We ran r2SCAN on NaBiPb₂O₆ (C2/m) and found that its V/N is 16.6 Å3/atom.